carbon substituting for oxygen together with added hydrogen near the amorphous HfO₂/amorphous In₂O₃ interface (6.4 Å into the amorphous In2O3 from interface 1) was studied in HISS (remark: one site in one model; shallow levels aren't counted; includes a wider rearrangement of the stack), where its stable charge q between the valence and conduction band edges of a-In₂O₃ equals 7 e.